r2SCAN meta-GGA gives a Hf substitutional on Zr in ZrTa2NbN4 in P4mm (1 out of 4) a lattice constant a of 3.107 Å, a lattice constant c of 9.086 Å, a mean distance from the doped site to its 6 nearest neighbours of 2.224 Å and a change in volume per atom of -0.211 %. HISS predicts that the (101) facet of HfTi2Al4 in I4/mmm (12.4 Å thick film) has a work function of 4.54 eV. SOGGA gives the (100) facet of MgGaNO in Pca2_1 (5.6 Å thick film) an electron affinity of 3.26 eV. r2SCAN+D3(BJ)-ATM gives a two-dimensional structure of SnAu2F8 in P-1 (layer count 1) a formation energy of -1.69 eV/atom.